Computed values

Calculations on Ca2Al2Se5 (P-3m1) (+1.5% biaxial strain in the (0001) plane) with PBEsol+D3(BJ) yield a ΔE vs. the undeformed cell of 3.038 meV/atom and a direction-averaged in-plane stress σip (positive for tension) of 1.354 GPa.